Sm4Al2O9 (space group P2_1/c, #14) by hybrid DFT (HSE06) (remark: 4f levels left out) → calculated smallest direct band-gap energy Eg,dir 5.71 eV